Simulation summary

GGA-PBEsol run on Ga3PAs2 (P3m1, No. 156), -2% strain applied along the [1-100] axis (remark: doubtful) finished: electron effective mass = 0.11 m₀